CoSeS in P2<sub>1</sub>3, no. 198 by r2SCAN+rVV10 → DOS within ~0.4 eV of E<sub>F</sub> 0.752 states/eV per atom
CuGa<sub>5</sub> in I4/mcm, no. 140, Co<sub>Cu</sub> defect, sublattice concentration 1/4 by r2SCAN meta-GGA → DOS within ~0.4 eV of E<sub>F</sub> 0.236 states/eV per atom
HfPo(11-20) in P6<sub>3</sub>/mmc, no. 194, 9.3 Å thick by r2SCAN meta-GGA → DOS within ~0.4 eV of E<sub>F</sub> 0.559 states/eV per atom
ScZrTe in P4/nmm, no. 129, In<sub>Sc</sub> defect, sublattice concentration 1/8 by r2SCAN meta-GGA → DOS within ~0.4 eV of E<sub>F</sub> 0.751 states/eV per atom
MoIr<sub>3</sub> in P6<sub>3</sub>/mmc, no. 194, In<sub>Mo</sub> defect, 25% In doping by r2SCAN meta-GGA → DOS within ~0.4 eV of E<sub>F</sub> 0.515 states/eV per atom
AlB2-type zirconium boride, Rh<sub>Zr</sub> defect, sublattice concentration 1/8 by DFT-LDA → DOS within ~0.4 eV of E<sub>F</sub> 0.223 states/eV per atom
Ba<sub>2</sub>IrAgN in P4/mmm, no. 123, neutral V<sub>Ba</sub> defect, 30-atom supercell by HSE06 hybrid DFT → DOS within ~0.4 eV of E<sub>F</sub> 0.337 states/eV per atom
W3Ge in Pm-3n, neutral C interstitial, 32-atom cell by vdW-DF2 → DOS within ~0.4 eV of E<sub>F</sub> 0.493 states/eV per atom
Ba<sub>2</sub>Ga<sub>3</sub>Sn in Pmm2, no. 25 by HSE06 hybrid DFT → DOS within ~0.4 eV of E<sub>F</sub> 0.362 states/eV per atom
Ta in Im-3m, Co substituting for Ta, 1 in 32 by DFT (PBEsol) (remark: doubtful) → DOS within ~0.4 eV of E<sub>F</sub> 1.189 states/eV per atom
In<sub>4</sub>N<sub>3</sub>As in Cm, no. 8, Al<sub>In</sub> defect (next to 4 N), sublattice concentration 1/16 by rev-vdW-DF2 → DOS within ~0.4 eV of E<sub>F</sub> 0.096 states/eV per atom
Mg<sub>2</sub>Pt<sub>5</sub>Cu in I4/mmm, no. 139, neutral Cu<sub>Mg</sub> defect, 32-atom supercell by r2SCAN meta-GGA → DOS within ~0.4 eV of E<sub>F</sub> 0.580 states/eV per atom